First-principles data

the transition state of the gas-phase abstraction Cu(P(CH3)3)Cp + O → Cu(P(CH2)(CH3)2)Cp + OH, triplet path by ωB97X-D3(BJ) -> excess of spin-up over spin-down electrons on the first reactant's atoms 1.31